Simulation summary

With r2SCAN + T-matrix and Boltzmann transport, we obtain for a substitutional Fe impurity at the C site in 4H-SiC (P6_3mc) (4H structure, C(k) site, net charge +2, spin 2S = 2, Fe off-center after relaxation, free-carrier scattering omitted, 1E20 defects/cc) (remark: this method missed its lab check on dopants that give free carriers; leaves out scattering by the defect's spin or reorientation) a mean phonon-defect scattering rate from the mass change alone (2 THz) of 0.19 ns⁻¹, a mean phonon-defect scattering rate from the mass change alone (3 THz) of 1.1 ns⁻¹, a mean phonon-defect scattering rate from the mass change alone (4 THz) of 4.7 ns⁻¹, a mean phonon-defect scattering rate from the mass change alone (6 THz) of 61 ns⁻¹, a mean phonon-defect scattering rate from the mass change alone (8 THz) of 120 ns⁻¹ and a mean phonon-defect scattering rate from the mass change alone (12 THz) of 50 ns⁻¹. Calculations on Al on Ga's site in α-Ga2O3 (R-3c) (neutral, 1e20 defects/cm³) with PBEsol (partly with r2SCAN force constants) + T-matrix and Boltzmann transport (remark: the same calculation in r2SCAN missed its lab check) yield a mean phonon-defect scattering rate from the mass change alone (1.5 THz) of 0.098 ns⁻¹, a mean phonon-defect scattering rate from the mass change alone (2 THz) of 0.32 ns⁻¹, a mean phonon-defect scattering rate from the mass change alone (3 THz) of 1.8 ns⁻¹, a mean phonon-defect scattering rate from the mass change alone (4 THz) of 9.3 ns⁻¹, a mean phonon-defect scattering rate from the mass change alone (6 THz) of 34 ns⁻¹ and a mean phonon-defect scattering rate from the mass change alone (8 THz) of 40 ns⁻¹. Calculations on a substitutional As impurity at the In site in ZnInGaO4 (R3m) (modeled as ordered, uncharged defects at 1E20/cm³) with PBEsol (partly with r2SCAN force constants) + T-matrix and Boltzmann transport (remark: the same calculation in r2SCAN missed its lab check; the real, disordered material conducts heat much less well) yield a mean phonon-defect scattering rate from the mass change alone (0.5 THz) of 0.0020 ns⁻¹, a mean phonon-defect scattering rate from the mass change alone (1 THz) of 0.031 ns⁻¹, a mean phonon-defect scattering rate from the mass change alone (1.5 THz) of 0.17 ns⁻¹, a mean phonon-defect scattering rate from the mass change alone (2 THz) of 0.44 ns⁻¹, a mean phonon-defect scattering rate from the mass change alone (3 THz) of 8.7 ns⁻¹ and a mean phonon-defect scattering rate from the mass change alone (4 THz) of 11 ns⁻¹. With HSE06 (partly with r2SCAN force constants) + T-matrix and Boltzmann transport, we obtain for Pt at a substitutional site in Si (q = +1, S = 1/2, n_def = 1 × 10²⁰ cm⁻³, no scattering by free electrons or holes) (remark: the same calculation in r2SCAN missed its lab check on dopants that give free carriers; leaves out scattering by the defect's spin or reorientation; rough, as its electronic state depends on the k-points) a mean phonon-defect scattering rate from the mass change alone (1 THz) of 1.3 ns⁻¹, a mean phonon-defect scattering rate from the mass change alone (1.5 THz) of 11 ns⁻¹, a mean phonon-defect scattering rate from the mass change alone (2 THz) of 130 ns⁻¹, a mean phonon-defect scattering rate from the mass change alone (3 THz) of 150 ns⁻¹, a mean phonon-defect scattering rate from the mass change alone (4 THz) of 76 ns⁻¹ and a mean phonon-defect scattering rate from the mass change alone (6 THz) of 73 ns⁻¹. Calculations on a substitutional Mo impurity at the Zn site in ZnO (1×10²⁰ cm⁻³ of defects in the +4 charge state, neglecting phonon-carrier scattering) with HSE06 (partly with r2SCAN force constants) + T-matrix and Boltzmann transport (remark: the same calculation in r2SCAN missed its lab check on dopants that give free carriers; the change in the bonds probably reaches beyond the atoms calculated; rough, as an atom is too loosely held to be harmonic) yield a mean phonon-defect scattering rate from the mass change alone (1.5 THz) of 0.23 ns⁻¹, a mean phonon-defect scattering rate from the mass change alone (2 THz) of 0.97 ns⁻¹, a mean phonon-defect scattering rate from the mass change alone (3 THz) of 13 ns⁻¹ and a mean phonon-defect scattering rate from the mass change alone (4 THz) of 11 ns⁻¹. Calculations on a substitutional Be impurity at the In site in InP (1×10²⁰ cm⁻³ of defects in the -1 charge state, neglecting phonon-carrier scattering) with PBEsol (partly with r2SCAN force constants) + T-matrix and Boltzmann transport (remark: the same calculation in r2SCAN missed its lab check on dopants that give free carriers) yield a mean phonon-defect scattering rate from the mass change alone (0.5 THz) of 0.047 ns⁻¹, a mean phonon-defect scattering rate from the mass change alone (1 THz) of 0.84 ns⁻¹, a mean phonon-defect scattering rate from the mass change alone (1.5 THz) of 5.6 ns⁻¹, a mean phonon-defect scattering rate from the mass change alone (2 THz) of 27 ns⁻¹ and a mean phonon-defect scattering rate from the mass change alone (3 THz) of 230 ns⁻¹. With PBEsol (partly with r2SCAN force constants) + T-matrix and Boltzmann transport, we obtain for Mn on Al's site in wurtzite AlN (P63mc) (neutral, 4 unpaired electrons, 1e20 defects/cm³) (remark: the same calculation in r2SCAN missed its lab check; leaves out scattering by the defect's spin or reorientation; sensitive to a small gap between the defect's levels) a mean phonon-defect scattering rate from the mass change alone (2 THz) of 0.16 ns⁻¹, a mean phonon-defect scattering rate from the mass change alone (3 THz) of 0.99 ns⁻¹, a mean phonon-defect scattering rate from the mass change alone (4 THz) of 4.3 ns⁻¹, a mean phonon-defect scattering rate from the mass change alone (6 THz) of 64 ns⁻¹, a mean phonon-defect scattering rate from the mass change alone (8 THz) of 46 ns⁻¹ and a mean phonon-defect scattering rate from the mass change alone (12 THz) of 36 ns⁻¹. Calculations on a substitutional As impurity at the O site in alpha-Al2O3 (charge state +5, off-site As (interstitial–vacancy-like), free-carrier scattering neglected, defect concentration 1×10²⁰ cm⁻³) with HSE06 (partly with r2SCAN force constants) + T-matrix and Boltzmann transport (remark: the same calculation in r2SCAN missed its lab check on dopants that give free carriers; rough, as an atom is too loosely held to be harmonic) yield a mean phonon-defect scattering rate from the mass change alone (2 THz) of 0.41 ns⁻¹, a mean phonon-defect scattering rate from the mass change alone (3 THz) of 2.8 ns⁻¹, a mean phonon-defect scattering rate from the mass change alone (4 THz) of 15 ns⁻¹, a mean phonon-defect scattering rate from the mass change alone (6 THz) of 130 ns⁻¹, a mean phonon-defect scattering rate from the mass change alone (8 THz) of 67 ns⁻¹ and a mean phonon-defect scattering rate from the mass change alone (12 THz) of 30 ns⁻¹.